Simulation summary

compound, space group, expt., theory, remark, result
Ba2SrTeO6, Fm-3m, -, HSE06, -, computed minimum vertical gap between the valence and conduction bands 5.42 eV; computed band gap including spin-orbit coupling 5.41 eV; ρ_calc 6.14 g/cm3; energy above the lowest-energy combination of other phases 10 meV/atom
CsNaO, P4/nmm, -, HSE06, -, computed minimum vertical gap between the valence and conduction bands 3.09 eV
Ho2(BF4)3F3, Pc, -, HSE06, 4f levels left out, computed minimum vertical gap between the valence and conduction bands 9.59 eV
Ac4Te5S, P2_1/m, -, HSE06, -, computed minimum vertical gap between the valence and conduction bands 1.05 eV
CaCl2 (calcium chloride), Fm-3m, "CaCl2 (Pnnm): band gap 10.5 eV (single crystal, XPS and quantum yield); CaCl2 (hydrophilite, Pnnm): density 2.15 g/cm³", HSE06, -, computed minimum vertical gap between the valence and conduction bands 6.29 eV; ρ_calc 2.43 g/cm3
CsMg4Bi3, Cmcm, -, HSE06, -, computed minimum vertical gap between the valence and conduction bands 0.63 eV
Li4NiMoO6, C2, -, PBE, -, computed minimum vertical gap between the valence and conduction bands 1.44 eV
BaCu2S2, I4/mmm, "BaCu2S2 (α, Pnma): band gap 2.3 eV", HSEsol, -, computed minimum vertical gap between the valence and conduction bands 1.31 eV; ρ_calc 5.87 g/cm3; energy above the lowest-energy combination of other phases 14 meV/atom